Computed values

Task: estimate the optB86b-vdW result for GeGaSbSe in P3m1, #156 (remark: doubtful: it relaxed to a cell whose proportions differ from the given one's by over 8%).
Answer: formation energy per atom -0.21 eV atom⁻¹

Task: estimate the r²SCAN result for Ca8PtIn2 in C2/m, #12.
Answer: formation energy per atom -0.47 eV atom⁻¹

Q: What does HSE give for AuAg5 in P4/mmm, #123 (remark: doubtful: it includes the strain energy of another functional's geometry)?
A: The formation energy per atom is -0.01 eV atom⁻¹.

Task: estimate the r²SCAN+D3(BJ) result for BaCa3La2N4 in Pm, #6.
Answer: formation energy per atom -1.16 eV atom⁻¹

Task: estimate the SCAN result for ordered MgS0.2Te0.8 in I-4m2, #119 (remark: doubtful: it includes the strain energy of another functional's geometry).
Answer: formation energy per atom -1.10 eV atom⁻¹

Q: What does HSE give for Mg3Y3CuZn2 in P-62m (remark: doubtful: it includes the strain energy of another functional's geometry)?
A: The formation energy per atom is -0.29 eV atom⁻¹.

Task: estimate the optB88-vdW result for Ge5Si2C9 in Pm (remark: doubtful: it includes the strain energy of another functional's geometry).
Answer: formation energy per atom 0.75 eV atom⁻¹

Task: estimate the HSE result for Ti5AlSb2 in I4/mcm, #140 (remark: doubtful: it includes the strain energy of another functional's geometry).
Answer: formation energy per atom -0.58 eV atom⁻¹

Q: What does PET-OMAD-S (machine-learned potential) give for Ba4Sr3Ca2 in C2/m, #12?
A: The formation energy per atom is 0.02 eV atom⁻¹.

Task: estimate the optPBE-vdW result for PtPdTe2Se2 in Pc, #7 (remark: doubtful: it includes the strain energy of another functional's geometry).
Answer: formation energy per atom -0.22 eV atom⁻¹

Q: What does N12 give for ordered RuGe0.2Si0.8 in P4/mmm, #123 (remark: doubtful: it includes the strain energy of another functional's geometry)?
A: The formation energy per atom is -0.75 eV atom⁻¹.

Q: What does MS-PBEl give for In2Se3S2 in Cm, #8 (remark: doubtful: it includes the strain energy of another functional's geometry)?
A: The formation energy per atom is -0.18 eV atom⁻¹.